compound	space group	method	remark	E_mix (ref. In2Ge2O7 and Ga2Ge2O7, both Fd-3m) [meV/atom]
Ga3InGe4O14	R-3m, no. 166	HSE06	doubtful: the cell and its end members may not have kept one structure	-2.332